Calculated properties

Compound  Space group  System  experimental value  Functional  Result
SeTe2  C2/m, No. 12  -  -  r2SCAN+rVV10  magnetic moment 0.00 μB per atom
AgS3U  Pnma, No. 62  -  -  DFT (r2SCAN)  magnetic moment 0.00 μB per atom
chalcopyrite BeCN2  I-42d  -  -  DFT (r2SCAN)  reflectance at 58.4 nm by TDDFT 32.9 %; reflectance at 30.4 nm by TDDFT 3.34 %; depth of absorption at 58.4 nm by TDDFT 4.7 nm; depth of absorption at 30.4 nm by TDDFT 21.1 nm
Hf2O6Te  P2_1/c, No. 14  -  -  r2SCAN+D4  formation energy -2.91 eV per atom
AlB4Mg  P6/mmm, No. 191  -  -  DFT (r2SCAN)  spin polarisation of the current, negative for the minority spin 0.00 %; lowest plasma frequency of any direction 5.43 eV; highest plasma frequency of any direction 6.64 eV; resistivity times mean free path 15.2 10⁻¹⁶ Ω m²; resistivity times mean free path, along the best axis 14.0 10⁻¹⁶ Ω m²; resistivity times mean free path, along the worst axis 18.4 10⁻¹⁶ Ω m²
As6BeZn8  P2_1, No. 4  -  -  r2SCANh  computed band gap 0.79 eV
La2Mn2O7  Fd-3m, No. 227  -  -  r2SCAN+U  formation energy -2.75 eV per atom
SrSnN2  R-3m  -  -  r2SCAN+rVV10  volume 14.3 Å³ per atom
GaPd  P2_13, No. 198  -  -  DFT (r2SCAN)  phonon-limited resistivity at 300 K along the best direction in r2SCAN 14.49 μΩ cm; ratio of the highest to the lowest resistivity by direction in r2SCAN 1.00; phonon-limited resistivity at 77 K by Ziman's formula in r2SCAN 2.57 μΩ cm; rise of the phonon-limited resistivity with temperature at 300 K in r2SCAN 0.354 % per K; Drude lifetime of the electrons at 300 K in r2SCAN 15.4 fs; plasma energy in r2SCAN 4.69 eV
C6Na  Immm, No. 71  -  -  DFT (r2SCAN)  bulk modulus 120 GPa
O2Ti  Pn-3m, No. 224  -  O2Ti (rutile, P42/mnm): shear modulus = 115 GPa (isotropic average); O2Ti (tetragonal): Young's modulus = 280 GPa  r2SCAN+rVV10  shear modulus 39 GPa; Young's modulus 110 GPa
F6MoNbO2  C2, No. 5  temperature: 300  -  r2SCAN+U+rVV10  share of the heat-carrying phonons' scattering that is by four-phonon collisions at 300 K by the Boltzmann equation in r2SCAN+U 20.1 %; free path beyond which half of the heat is carried at 300 K by the Boltzmann equation in r2SCAN+U 9.6 nm
GaReSi  P4/nmm, No. 129  temperature: 300  -  DFT (r2SCAN)  lattice thermal conductivity in its best direction at 300 K by the Boltzmann equation in r2SCAN 17.08 W/(m K); mean lattice thermal conductivity with one isotope of each element at 300 K by the Boltzmann equation in r2SCAN 15.41 W/(m K); share of the heat-carrying phonons' scattering that is by four-phonon collisions at 300 K by the Boltzmann equation in r2SCAN 6.0 %; free path beyond which half of the heat is carried at 300 K by the Boltzmann equation in r2SCAN 30.8 nm; lattice thermal conductivity along a at 300 K by the Boltzmann equation in r2SCAN 17.08 W/(m K); lattice thermal conductivity along b at 300 K by the Boltzmann equation in r2SCAN 17.08 W/(m K)
Fe3RuS8  P2/m, No. 10  -  -  hybrid DFT (HSE06)  computed band gap 2.13 eV
Ge2HgO5  C2/c, No. 15  (111) surface plane  -  DFT (r2SCAN)  surface energy 0.70 J/m²
Si3B2C6  R-3c  (11-23) surface  -  DFT (r2SCAN)  work function 5.27 eV